With DFT (r2SCAN), we obtain for Ca2GaSi [Amm2] a near-Fermi-level density of states (DOS, window half-width ≈ 0.2 eV) of 0.290 states/eV per atom and a ⟨vF⟩ of 4.539 10⁵ m/s.
Calculations on HfZrCu6 [R-3] with DFT (r2SCAN) yield a near-Fermi-level density of states (DOS, window half-width ≈ 0.2 eV) of 0.632 states/eV per atom.
Calculations on the Hf2Au3(110) surface [I4/mmm, No. 139] (9.8 Å film) with hybrid DFT (HSE06) yield a near-Fermi-level density of states (DOS, window half-width ≈ 0.2 eV) of 0.326 states/eV per atom.
With DFT (LDA), we obtain for the Nb5Co(010) surface [Cmmm, No. 65] (13.3 Å film) a near-Fermi-level density of states (DOS, window half-width ≈ 0.2 eV) of 1.113 states/eV per atom.
Calculations on a 2D sheet of V3S2 [I4/mmm, No. 139] (3 layers) with rev-vdW-DF2 yield a near-Fermi-level density of states (DOS, window half-width ≈ 0.2 eV) of 0.643 states/eV per atom.
With DFT (LDA), we obtain for a (110) film of RuB2 (about 7 Å thick, with C for the outermost B) a near-Fermi-level density of states (DOS, window half-width ≈ 0.2 eV) of 0.355 states/eV per atom.
With hybrid DFT (HSE06), we obtain for the (010) surface of YbPd2Si [Pnma] (3.4 Å film) (remark: doubtful) a near-Fermi-level density of states (DOS, window half-width ≈ 0.2 eV) of 0.260 states/eV per atom.
With DFT (r2SCAN), we obtain for the TiMo6(010) surface [Fmmm, No. 69] (11.1 Å film) a near-Fermi-level density of states (DOS, window half-width ≈ 0.2 eV) of 0.808 states/eV per atom.
Calculations on TiW2 [I4/mmm] with r2SCAN+SOC yield a near-Fermi-level density of states (DOS, window half-width ≈ 0.2 eV) of 0.895 states/eV per atom and a ⟨vF⟩ of 4.393 10⁵ m/s.
With mBEEF, we obtain for a slab model of the (010) surface of CrPt5 (about 12 Å thick, with Au for the outermost Pt) a near-Fermi-level density of states (DOS, window half-width ≈ 0.2 eV) of 0.790 states/eV per atom, a spin polarisation in the vicinity of the Fermi level of 52.69 % and a maximum atom-resolved spin moment of 3.447 μ_B.
Calculations on Ca2Pd2Ag [Immm] with DFT (r2SCAN) yield a near-Fermi-level density of states (DOS, window half-width ≈ 0.2 eV) of 0.304 states/eV per atom.
With r2SCAN+SOC, we obtain for the (001) surface of ScPtGe [Pnma] (11.1 Å film) (remark: doubtful) a near-Fermi-level density of states (DOS, window half-width ≈ 0.2 eV) of 0.485 states/eV per atom.
With DFT-PBEsol, we obtain for LaIr2B2C [I4/mmm] a near-Fermi-level density of states (DOS, window half-width ≈ 0.2 eV) of 0.402 states/eV per atom.
With DFT-PBEsol, we obtain for the V4AgS8(001) surface [I-4m2, No. 119] (14.4 Å film) a near-Fermi-level density of states (DOS, window half-width ≈ 0.2 eV) of 0.473 states/eV per atom, a spin polarisation in the vicinity of the Fermi level of 54.00 % and a maximum atom-resolved spin moment of 1.224 μ_B.
Calculations on the Ni8SnAs2(001) surface [P-1, No. 2] (6.0 Å film) with hybrid DFT (HSE06) yield a near-Fermi-level density of states (DOS, window half-width ≈ 0.2 eV) of 0.539 states/eV per atom.
Calculations on the Fe2PtAu(110) surface [P4/mmm, No. 123] (3.8 Å film) with PBEsol+SOC yield a near-Fermi-level density of states (DOS, window half-width ≈ 0.2 eV) of 0.937 states/eV per atom, a maximum atom-resolved spin moment of 2.974 μ_B and a maximum absolute m_orb over all atomic sites of 0.112 μ_B.